Calculated properties

Task: estimate the r²SCAN+SOC result for substitutional Hf on the Zr site (Hf_Zr) in zirconium platinum silicide Zr2PtSi2 (C2/m) (1/14 substitution) (remark: doubtful: it includes the strain energy of another functional's geometry).
Answer: energy of substitution 0.28 eV

Q: What does WC give for a (110)-oriented surface of indium telluride In3Te (Pnma) (8.8 Å thick) (remark: doubtful)?
A: The D(E) averaged from about 0.2 eV below to about 0.2 eV above E_F is 0.246 states/eV per atom.

Task: estimate the DFT-r2SCAN result for a (100)-oriented surface of zirconium tungsten nitride Zr3W3N4 (C2) (3.9 Å thick).
Answer: specific surface energy 2.17 J/m²

Task: estimate the DD-RSH-CAM result for substitutional Sn on the I site (Sn_I) (site 3 of 4) in BaPdI4O12 (P1) (25% Sn-doped).
Answer: calculated energy separation between the highest filled and lowest empty states 2.872 eV, total magnetic moment per cell 1 μB and maximum site-projected spin moment 0.672 μB

Q: What does MGGAC give for InAl4PSb4 (I-4)?
A: The conduction-band effective mass is 0.33 m_e.

Q: What does DFT-r2SCAN give for a (010)-oriented surface of lanthanum zinc silicide La2ZnSi (P2_1/m) (8.2 Å thick)?
A: The workfunction is 2.58 eV.

Task: estimate the DFT-r2SCAN result for a (110)-oriented surface of B20 PdAl (3.4 Å thick).
Answer: workfunction 4.48 eV

Task: estimate the DFT-HSE06 result for the potassium lithium telluride KLiTe (P4/nmm).
Answer: Voigt–Reuss–Hill shear modulus 12.68 GPa, modulus of elasticity (Hill average) 31.57 GPa, C11 41.69 GPa, C12 8.24 GPa, C13 13.81 GPa and C33 31.13 GPa

Q: What does r²SCAN+SOC give for substitutional Hf on the Ca site (Hf_Ca) (14-fold site) in Ca-Pd compound Ca3Pd2 (R-3) (1/18 substitution)?
A: The D(E) averaged from about 0.4 eV below to about 0.4 eV above E_F is 0.430 states/eV per atom.

Q: What does LAK give for zinc pyroarsenate (P-1) (remark: doubtful: it includes the strain energy of another functional's geometry)?
A: The formation energy is -1.60 eV per atom.

Task: estimate the DFT (LDA) result for the Y-Cu-Al compound YCuAl (P-62m).
Answer: D(E) averaged from about 0.4 eV below to about 0.4 eV above E_F 0.565 states/eV per atom

Task: estimate the SevenNet-l3i5 (machine-learned potential) result for Ba2Ga3Si (P-6m2) (remark: without LO-TO splitting).
Answer: ω_max(Γ) 241 cm⁻¹

Q: What does MACE-MPA-0 (machine-learned potential) give for the hafnium niobium tin silicide Hf6Nb6Sn3Si (R-3)?
A: The K_0 is 118 GPa.

Q: What does DFT-r2SCAN give for a neutral Pt vacancy in Ba2IrPtGe (P4/nmm) (30-atom cell)?
A: The D(E) averaged from about 0.4 eV below to about 0.4 eV above E_F is 0.441 states/eV per atom.

Q: What does HISS give for a (001)-oriented surface of potassium technetium oxide KTcO3 (P2_1/m) (13.0 Å thick)?
A: The calculated minimum vertical band gap is 3.535 eV.

Q: What does r²SCAN+rVV10 give for substitutional As on the Al site (As_Al) in beta-aluminum titanate (1/12 substitution)?
A: The energy of substitution is 7.06 eV.

Task: estimate the DFT-HSE06 result for the (110) surface of RbHgF2Br (P21/m) (15.6 Å film).
Answer: calculated minimum vertical band gap 3.870 eV

Q: What does rev-vdW-DF2 give for a neutral Te antisite on the S site (Te_S) (next to 1 Sn and 2 Te) in a sheet of SnTeS4 (36-atom supercell) (remark: doubtful)?
A: The ionization potential (IP) is 6.16 eV.

Task: estimate the SG4 result for the yttrium nickel indium germanide Y2Ni3InGe4 (P-4m2).
Answer: D(E) averaged from about 0.4 eV below to about 0.4 eV above E_F 0.384 states/eV per atom

Q: What does HSE06+D3 give for an isolated sheet of CdAt2 (R-3m) (4 monolayers)?
A: The calculated minimum vertical band gap is 2.375 eV and the reciprocal of the direction-averaged inverse hole effective mass is 0.559 m_e.

Q: What does DFT-PBEsol give for a neutral Na vacancy (V_Na) (site 2 of 2) in sodium scandium silver fluoride Na2ScAgF6 (R3) (30-atom supercell)?
A: The total magnetic moment per cell is 1 μB and the maximum site-projected spin moment is 0.441 μB.

Q: What does HISS give for a (001)-oriented surface of Nb-Au compound NbAu2 (I4/mmm) (12.1 Å thick) (remark: doubtful: it includes the strain energy of another functional's geometry)?
A: The specific surface energy is 1.17 J/m².

Task: estimate the DFT-HSE06 result for Sn4Hg2Se2STe3 (Pm).
Answer: mean atomic volume 30.6 Å³/atom

Task: estimate the DFT-HSE06 result for Sb substituting for Ge (site 6 of 7) in Ge7S2Se2Te3 (Cm) (1 in 28).
Answer: calculated largest energy gap near the Fermi level 0.374 eV and calculated energy separation between the highest filled and lowest empty states 0.000 eV